## reaction Co(acac)3* → Co(CH3C(O)CHC(CH2)O)(acac)2* + H* on Co/Si-terminated CoSi(100) precovered with 1.9 N(CH3)2 per nm², 1.56 nm² cell, acac: acetylacetonate
RPBE//rev-vdW-DF2 results
remark: the reactant is unbound in this method, so this means little
activation energy from the adsorbed reactant: 0.34 eV

## bare bixbyite In2O3(111), surface In atom (bonded to 5 O, and to I of the adsorbate; 1.0 Å below the adsorbate-free surface's top heavy atom) beside reacted SiH2I2 (split into H2ISi (on O) and I (on In)), coverage 0.56 per nm²
HSE06 ΔSCF on r2SCAN+rVV10 geometries results
remark: its lab check passed, but had no case like this; other products may be lower
binding energy offset of the indium 3d5/2 photoemission peak from the substrate's own peak: 0.15 eV